Calculated properties

r2SCAN run on Fe1 N1 (#216) finished: net magnetic moment μ = 0.0 μ_B/atom